DFT-r2SCAN predicts that FeCo5 (Cmmm, no. 65) has a reflectance trough wavelength of 620 nm and a reflectance at the dip of 47 %.
DFT-r2SCAN gives BaSrNi4Si2 (P-6m2) a reflectance trough wavelength of 580 nm and a reflectance at the dip of 43 %.
DFT-r2SCAN predicts that EuCd(OH)2Cl2 (P3m1) has a reflectance trough wavelength of 480 nm and a reflectance at the dip of 6 %.
DFT-r2SCAN gives AuTaS2 (P6_3/mmc, no. 194) a reflectance trough wavelength of 440 nm and a reflectance at the dip of 29 %.
DFT-r2SCAN predicts that SrLa3Ru (Cmmm, no. 65) has a reflectance trough wavelength of 400 nm and a reflectance at the dip of 50 %.
DFT-r2SCAN predicts that YSc2Rh3 (P4/mmm, no. 123) has a reflectance trough wavelength of 420 nm and a reflectance at the dip of 30 %.
DFT-r2SCAN gives Zr6PtAl2 (P-62m) a reflectance trough wavelength of 520 nm and a reflectance at the dip of 52 %.
DFT-r2SCAN predicts that MnRh3 (Pm-3m) has a reflectance trough wavelength of 410 nm and a reflectance at the dip of 66 %.
DFT-r2SCAN gives Ru2RhPt (P4mm) a reflectance trough wavelength of 400 nm and a reflectance at the dip of 73 %.
DFT-r2SCAN gives Sc3InB4 (Pmmm, no. 47) a reflectance trough wavelength of 420 nm and a reflectance at the dip of 40 %.
DFT-r2SCAN gives V12Rh3Ga (Pmmm) a reflectance trough wavelength of 400 nm and a reflectance at the dip of 56 %.
DFT-r2SCAN predicts that Ca2Mg3Ni2 (C2/m, no. 12) has a reflectance trough wavelength of 560 nm and a reflectance at the dip of 60 %.
DFT-r2SCAN gives Sr2CaPd4Sb3 (P-4m2) a reflectance trough wavelength of 500 nm and a reflectance at the dip of 31 %.
DFT-r2SCAN predicts that CoCu3Ga6 (P3m1) has a reflectance trough wavelength of 520 nm and a reflectance at the dip of 54 %.
DFT-r2SCAN gives Ba2Au3SnGe4 (P-4m2, no. 115) a reflectance trough wavelength of 740 nm and a reflectance at the dip of 52 %.
DFT-r2SCAN predicts that ErPt3 (Pm-3m) has a reflectance trough wavelength of 740 nm and a reflectance at the dip of 44 %.